Simulation summary

Within r2SCAN + spin-orbit coupling, C4H4O4 in P21/c, #14 is found to have a spin splitting of the valence band of 0.00 meV, a valence-band spin-splitting strength αv of 0.00 eV Å, a conduction-band spin splitting Δc of 0.00 meV and a k-linear conduction-band spin-splitting coefficient of 0.00 eV Å.